CCSD(T)//ωB97X-D3(BJ) gives the electron-attachment-induced cleavage of vapor-phase WHCl$_{2}$ into neutral WHCl and the atomic chlorine anion (remark: not checked against measurements) a thermochemical threshold energy at 0 K of 0.95 eV. B2GP-PLYP-D3(BJ)//ωB97X-D3(BJ) gives the gas-phase dissociative electron attachment e⁻ + IrMe(CO)4 → Ir(CO)4⁻ + CH3 (remark: not checked against measurements) a thermochemical threshold energy at 0 K of -0.80 eV. PBE0-D3(BJ)//ωB97X-D3(BJ) gives the gas-phase ion-pair formation e⁻ + La(tBu)Cl2 → LaCl2⁻ + tBu⁺ + e⁻ (remark: not checked against measurements) a thermochemical threshold energy at 0 K of 8.02 eV. PBE0-D3(BJ)//ωB97X-D3(BJ) predicts that the gas-phase dissociative ionization e⁻ + SiMe3(NiPr2) → SiMe3⁺ + NiPr2 + 2 e⁻ (remark: not checked against measurements) has a thermochemical threshold energy at 0 K of 9.95 eV. r2SCAN-D4//ωB97X-D3(BJ) predicts that electron-attachment-induced CO loss from gas-phase Ir(CO)$_{2}$ giving Ir(CO)⁻ (remark: not checked against measurements; includes a large, rough spin-orbit shift) has a thermochemical threshold energy at 0 K of 0.98 eV. B2GP-PLYP-D3(BJ)//ωB97X-D3(BJ) gives the gas-phase dissociative electron attachment e⁻ + In(NHMe) → In⁻ + NHMe (remark: not checked against measurements; an atom's spin-orbit lowering may be too small) a thermochemical threshold energy at 0 K of 2.52 eV. r2SCAN-D4//ωB97X-D3(BJ) gives the gas-phase ion-pair dissociation e⁻ + LuOCl → LuO⁺ + Cl⁻ + e⁻ (remark: not checked against measurements) a thermochemical threshold energy at 0 K of 7.79 eV. B2GP-PLYP-D3(BJ)//ωB97X-D3(BJ) predicts that formation of rearranged P(CF$_{3}$)⁺ from P(CF$_{3}$)$_{2}$ by electron impact in the gas phase (other products: CF$_{3}$ + 2e⁻) (remark: not checked against measurements) has a thermochemical threshold energy at 0 K of 10.84 eV. PBE0-D3(BJ)//ωB97X-D3(BJ) predicts that the gas-phase dissociative ionization e⁻ + Al(NMe2) → Al + NMe2⁺ + 2 e⁻ (remark: not checked against measurements; a ground state's spin is unsure; the ion is taken intact, though it has a lower isomer) has a thermochemical threshold energy at 0 K of 12.28 eV. PBE0-D3(BJ)//ωB97X-D3(BJ) predicts that the gas-phase ion-pair formation e⁻ + NEtMe → MeN=CH2⁺ + CH3⁻ + e⁻ (parent molecule: ethylmethylaminyl radical) (remark: not checked against measurements) has a thermochemical threshold energy at 0 K of 10.08 eV. r2SCAN-D4//ωB97X-D3(BJ) gives the gas-phase dissociative electron attachment e⁻ + SnCl4(NHMe2) → SnCl3(NHMe2) + Cl⁻ (remark: not checked against measurements) a thermochemical threshold energy at 0 K of -0.28 eV. CCSD(T)//ωB97X-D3(BJ) gives the gas-phase dissociative ionization e⁻ + ZnMe(CF3) → ZnMe⁺ + CF3 + 2 e⁻ (remark: not checked against measurements) a thermochemical threshold energy at 0 K of 10.60 eV.